Calculated properties

## cubic BAs, Rh_B, under the most favourable growth conditions for the dopant, Δμ_Rh = -1.96 eV and Δμ_B = -0.24 eV relative to the elemental phases
r2SCAN with HSE06 band edges + a polaron self-interaction correction results
remark: not checked against measurements
formation energy E_f of the defect with charge +1 for a Fermi level at the top of the valence band: 3.39 eV

## clean C54-TiSi2(001) slab, surface Ti atom (bonded to 6 Si, and to C of the adsorbate; 0.1 Å below the adsorbate-free surface's top heavy atom; one of 2 alike) beside reacted CF (split into C (on Si and Ti) and F (on Ti)), surface coverage 0.64 nm⁻²
PBEsol ΔSCF on r2SCAN+rVV10 geometries results
remark: its lab check passed, but had no case like this; the thin slab distorts; the surface is metastable, as it has a lower form; its calibration, in a metal, may not carry over; other products may be lower
E_B(Ti 2p3/2) (E_F = 0, calibrated to one experimental line): 453.81 eV

## amorphous HfO2 with 6.7 OH groups/nm², O atom (in a molecule with no bond to the surface; bonded to S; one of 2 alike) of intact adsorbed MeSO3H, surface coverage 0.84 nm⁻²
r2SCAN ΔSCF on r2SCAN+rVV10 geometries results
remark: its lab check passed, but had no case like this; one small patch, and a learned potential made the glass; at best metastable, as a reacted form is lower
O 1s core-level binding energy (CLBE, from the surface's pre-adsorption vacuum level, aligned to one measured peak): 536.79 eV
binding energy offset of the oxygen 1s photoemission peak from the substrate's own peak: 2.44 eV
O 1s initial-state shift vs. the substrate line: 0.83 eV
ΔBE_final(O 1s) vs. substrate peak: 1.61 eV

## bare (0001)-oriented β-Si3N4 surface, C atom (bonded to 3 H and N; one of 6 alike) of intact adsorbed HfCp(NMe2)3, surface coverage 0.67 nm⁻²
r2SCAN+rVV10 results
remark: the surface is metastable, as it has a lower form; partly dissociated, with a bond stretched by over 18%; at best metastable, as a reacted form is lower
min. C-H bond distance: 1.08 angstrom
longest C–H bond: 1.10 angstrom
C-N bond distance: 1.45 angstrom
vertical distance above the highest heavy atom of the adsorbate-free surface: 4.2 angstrom

## inward transport of fluorine atoms at the (100)-oriented molybdenum surface, adsorbed fluorine at 10.1 atoms per nm² (8 per cell), only the most loosely bound atom leaving the adlayer, from its most favorable surface site to its most favorable site at most 2.15 Å below the surface
r2SCAN+rVV10 + harmonic transition-state theory on rescaled rev-vdW-DF2 geometries and vibrations results
remark: not checked against measurements; a lower route may have been missed; the saddle leads to a state with another adatom moved
common logarithm of the first-order rate constant (s⁻¹) at 200 °C: -34.6
common logarithm of the first-order rate constant (s⁻¹) at 300 °C: -26.4
common logarithm of the first-order rate constant (s⁻¹) at 400 °C: -20.6

## gas-phase dissociation Ru(CO)(PMe3) → Ru(CO) + PMe3
CCSD(T)//ωB97X-D3(BJ) results
remark: not checked against measurements; some of this molecule's thresholds have a large triples correction; a ground state's spin is unsure
bond dissociation energy at 0 K: 2.06 eV

## α-cristobalite SiO2(101) with a single-silanol density of 4.9 nm⁻², reaction In-O-H* + TiCl4 → In-O-TiCl3* + HCl (next cycle's ligand exchange; following O-H* + InMe3 → O-InMe2* + CH4 and then O-InMe2* + H2O → O-InMe(OH)* + CH4 and then O-InMe(OH)* + H2O → O-In(OH)2* + CH4; the grafted In is bonded to one O and one OH of the surface), simulation box cross-sectional area: 1.63 nm2
r2SCAN+rVV10 results
remark: not checked against measurements; the starting surface has a lower form
reactant adsorption energy (negative if bound): -1.56 eV
reaction energy at the best site found, after byproduct desorption and relative to the separated reactants: -0.52 eV

## additional B atom in a-WSi2, ground-state site, average across supercells
r2SCAN results
remark: a most stable site has a host atom moved to another place, and a lower one may have been missed; a learned potential made the glass
boron–host closest-approach distance: 2.05 angstrom
CN(B): 6.3

## 6-atom iron cluster on the (0001) surface of titanium, no reaction with the surface
RPBE results
remark: the same calculation in r2SCAN+rVV10 missed its lab check; a larger cell may hold a lower, longer shape; the slab's magnetism may be an artefact; its magnetic state differs between methods
E(heaped or upright) − E(flat-lying): 0.51 eV

## aqueous oxidation of the Si-Si bond of SiH2(NH2)-SiH3 (a cluster model of silicon-rich nitride) by H2O2, microsolvated by 3 additional H2O, c(etchant) = 1 mol/L, oxidation in multiple steps
LC-ωPBE-D3(BJ)/SMD//B3LYP-D4 results
remark: this method missed its lab check; probably overstates the barrier, as another protonated group would leave first
ΔG‡ at 25 °C (maximum rise in G from the reactants or any prior minimum): 87.1 kJ mol⁻¹
log10(k_Eyring/s⁻¹) per bond at 25 °C with 1 mol/L etchant: -2.5

## hexagonal SiC (P6_3mc), 6H structure
r2SCAN results
Bader charge of C on the site beside 4 Si: -2.76 e
Bader charge of Si on the site beside 4 C: 2.76 e

## hydroxylated anatase-phase TiO2 (001), terminal OH site density 4.7 per nm², reaction O-Ti(OMe)3* + H2O → O-Ti(OH)(OMe)2* + MeOH (co-reactant's ligand exchange; following O-H* + Ti(OMe)4 → O-Ti(OMe)3* + MeOH; the grafted Ti is bonded to one O and one OH of the surface), slab model with a 1.28 nm² lateral cell
HSE06-D3(BJ)//r2SCAN+rVV10 results
remark: r2SCAN+rVV10 missed its lab check on barriers; a higher saddle may lie on the way; the barrier may be largely the molecule's release from another site; the saddle covers only a later part of the step; the saddle covers only part of the step
barrier for the back reaction of the adsorbed products: 0.02 eV